carbon in Fd-3m, defect pair of substitutional aluminum and substitutional aluminum, charge +1, spin 1/2, about Cs symmetry, nucleus: C with 4 C at 1.53 to 1.54 Å, 2.4 Å from the atom with the most spin, mean of 2 alike; HSE06; A$_{iso}$(¹³C) 16.1 MHz; anisotropic ¹³C HFC A$_{aniso}$ (A∥ = A$_{iso}$ + 2A_aniso) 5.17 MHz; Voronoi atomic spin population ρ 0.035 electrons; spin-up minus spin-down s occupation in the atom's PAW sphere 0.003 electrons; p-orbital spin population in the atom's PAW sphere 0.025 electrons
4H-silicon carbide in P6$_3$mc, defect pair of germanium on the silicon site and beryllium on the silicon site, 4H polytype, charge -1, spin 1/2, on the hexagonal site of Si and the hexagonal site of Si, about C1 symmetry, nucleus: C with 3 Si at 1.85 to 1.86 Å, with the most spin; HSE06; A$_{iso}$(¹³C) 73.6 MHz; anisotropic ¹³C HFC A$_{aniso}$ (A∥ = A$_{iso}$ + 2A_aniso) 50.6 MHz; Voronoi atomic spin population ρ 0.546 electrons; spin-up minus spin-down s occupation in the atom's PAW sphere 0.020 electrons; p-orbital spin population in the atom's PAW sphere 0.286 electrons